Simulation summary

antipolar Pbca phase of HfO₂ with 6.25% of the cations replaced by Gd, another 3.12% by Si and 1.56% of the O atoms removed for charge compensation, σ = 0, single SQS configuration, Hf₂₉Gd₂SiO₆₃ / r2SCAN+rVV10 (remark: not checked against measurements; 4f levels left out) / calculated band gap (counting any defect levels) 4.73 eV